Simulation summary

Task: estimate the B3LYP-D4/C-PCM result for the second transition state in the aqueous oxidation of the Ge-Si bond of GeH3-SiH3 (a cluster model of SiGe) by H2O2 with HF (3 further explicit waters, etchant at 1 mol/L, its parts already together, multistep oxidation; at this point: Ge-O forms, Ge-Si breaks, O-O breaks and 2 H transfers).
Answer: interatomic distance r(Ge-Si) for the bond to the departing group 2.496 Å, modulus of the imaginary frequency ωi 528 cm^-1, forming Ge–O bond distance 2.653 Å and angle between the incoming and leaving groups at the reaction center 41 °

Q: What does B3LYP-D4/C-PCM give for the transition state in the aqueous cleavage of the Ge-Si bond of Ge(SiH3)3-SiH3 (a cluster model of SiGe) by water (helped by H3PO4) (3 further explicit waters, etchant at 1 mol/L, direct path with no adduct; at this point: Ge-O forms, Ge-Si breaks and H transfer)?
A: The interatomic distance r(Ge-Si) for the bond to the departing group is 2.666 Å, the modulus of the imaginary frequency ωi is 1182 cm^-1, the forming Ge–O bond distance is 2.953 Å and the angle between the incoming and leaving groups at the reaction center is 154 °.

Task: estimate the B3LYP-D4/C-PCM result for the third intermediate in the aqueous oxidation of the Ge-Si bond of Ge(OH)3-SiH3 (a cluster model of SiGe) by H2O2 with HF (3 further explicit waters, etchant at 1 mol/L, its parts already together, multistep oxidation; at this point: with the bond broken and nothing in its place).
Answer: interatomic distance r(Ge-Si) for the bond to the departing group 3.970 Å